DFT results

| Crystal | System | Functional | Remark | E_elec(products) − E_elec(reactants) [eV] | Free energy change of the reaction at 200 °C, 1 bar of each gas [eV] | Free energy change of the reaction at 300 °C, 1 bar of each gas [eV] | Free energy change of the reaction at 400 °C, 1 bar of each gas [eV] |
|---|---|---|---|---|---|---|---|
| reaction Mo(CH2CHCH2)Cp(CO)2(g) + 9 H2O2(g) → Mo(s) + 10 CO2(g) + 14 H2(g) | - | r2SCAN+rVV10//rev-vdW-DF2 | this method missed its lab check, putting depositions too far uphill | -23.53 | -33.87 | -35.48 | -37.11 |
| reaction Ru(dmpd)2(g) + 7 N2H4(g) → Ru(s) + 14 HCN(g) + 18 H2(g) | dmpd: 2,4-dimethylpentadienyl | RPBE//rev-vdW-DF2 | this method missed its lab check, putting depositions too far uphill | 14.49 | -6.40 | -9.75 | -13.15 |
| reaction Ir(C2H4)2Cp(g) + 18 HCOOH(g) → Ir(s) + 27 CO(g) + 31/2 H2(g) + 9 H2O(g) | - | RPBE//rev-vdW-DF2 | this method missed its lab check, putting depositions too far uphill | 23.26 | -3.23 | -7.79 | -12.36 |
| reaction Rh(C2H4)2Cp(g) + 15/2 HCHO(g) → Rh(s) + 2 C2H4(g) + 15/2 CO(g) + 5 CH4(g) | - | optB88-vdW//rev-vdW-DF2 | this method missed its lab check, putting depositions too far uphill | -2.96 | -7.29 | -8.14 | -8.98 |